DFT results

## ordered In0.5Ga0.5Sb (Cm, #8), (010)-oriented surface, 5.8 Å thin film
PBEsol results
remark: doubtful: it includes the strain energy of another functional's geometry
surface energy: 0.3 J/m²

## CuO (P42/mmc, #131)
PBEsol results
density of states within about 0.2 eV of the Fermi level: 0.552 states/eV per atom
mean Fermi velocity: 3.015 10⁵ m/s

## MgSc2Ga2 (P4/mbm, #127), (100)-oriented surface, 7.2 Å thin film
PBEsol results
mean distance to the nearest neighbour: 2.763 Å
distance between the film's outermost nuclei: 5.930 Å
shortest distance between two atoms: 2.713 Å

## TiTaSi4 (Amm2, #38), (010)-oriented surface, 7.1 Å thin film
LDA results
calculated band gap: 0.0 eV

## HfNbZr2Ti2N6 (Pm), V substituting for Zr (site 1 of 2), 1 in 4
SevenNet-0 (machine-learned potential) results
substitution energy: 1.8 eV

## Zr4ZnGeC2 (P-6m2), neutral Zn vacancy, 32-atom cell, from the pure elements
MACE-MPA-0 (machine-learned potential) results
formation energy: 1.5 eV

## rhombohedral MoS2, free-standing 2D crystal, layer number N = 1
PBE results
calculated band gap: 1.7 eV

## alpha-quartz SiO2, (0001)-oriented surface, 9.1 Å thin film
PBE results
electron affinity: 4.6 eV
experiment: SiO2 (amorphous): electron affinity 0.9 eV (298 K)

## WZrS4 (P-6m2), neutral W interstitial, 24-atom cell
PBE+D3(BJ) results
largest shift of a host atom: 2.679 Å

## SiGe4C (Cm)
PET-OMat-S (machine-learned potential) results
volume: 20 Å³ per atom

## H4NF (P63mc), (10-10) surface, 11.3 Å film
HSEsol results
electron affinity: 0.7 eV

## ordered Sn0.25Si0.75O2 (C2, #5)
HSE06 results
calculated widest gap near the Fermi level: 5.434 eV
calculated gap between filled and empty levels: 5.434 eV

## TiS2 (P-3m1, #164), free-standing 2D crystal, 2-layer
PBE+D3(BJ) results
work function: 5.8 eV

## Al3PSb2 (Imm2, #44)
PBEsol results
lattice constant a: 4.194 Å
lattice constant b: 12.58 Å
lattice constant c: 5.916 Å

## TiGeSi2O8 (C2, #5)
r2SCAN results
formation energy: -2.7 eV per atom

## InGaAlAs3 (Imm2, #44)
RPBE results
hole mass (harmonic mean over directions): 0.080 m_e

## MgLa2Ni2 (P4/mbm), neutral Ni vacancy, 30-atom cell
PBEsol results
mean outward shift of the defect site's first shell of neighbours: 0.035 Å
largest shift of a host atom: 0.092 Å

## fcc Ni, (111)-oriented surface, 16.3 Å thin film
MEAM (force field) results
surface energy: 1.6 J/m²
experiment: Ni (Fm-3m): mean surface energy 1.94 J/m² (at melting point, in vacuum, zero creep)

## zinc-blende SnC, (110)-oriented surface, film thickness: 7.2 Å, termination: H
PBE results
ionization energy: 4.6 eV

## Fe2Ni (Immm, #71), (010)-oriented surface, 8.4 Å thin film
PBEsol results
work function: 4.5 eV

## hexagonal ZnS, Cl at the S position (Cl_S), 1 of 18 replaced
r2SCAN results
lattice constant a: 3.830 Å
lattice constant c: 6.286 Å
mean distance from the doped site to its 4 nearest neighbours: 2.534 Å
change in volume per atom: 2.072 %

## Pt2Sn3 (P63/mmc, #194), neutral Sn-on-Pt antisite (Sn_Pt), supercell size: 30 atoms, chemical potential limit: Pt-rich
PBEsol results
formation energy: 2.9 eV

## PbSn2O3 (P21/m, #11), (010)-oriented surface, 3.9 Å thin film
HSE06@PBE results
electron affinity: 3.2 eV

## CaBi2 (Cmcm, #63), (010)-oriented surface, 8.4 Å thin film
PBEsol results
work function: 3.3 eV